Calculated properties

tungsten (W) (space group Im-3m), periodically ordered alloy containing 1 Mo_W per 16 W lattice sites, neutral W15Mo cell of symmetry Pm-3m, in tension along [100], other stresses relaxed | r²SCAN | shortest W-W distance (among the unstrained crystal's neighbours, at the highest stress): 2.8 Å | longest W-W distance (among the unstrained crystal's neighbours, at the highest stress): 3.66 Å | shortest W-Mo distance (among the unstrained crystal's neighbours, at the highest stress): 2.82 Å | longest W-Mo distance (among the unstrained crystal's neighbours, at the highest stress): 3.64 Å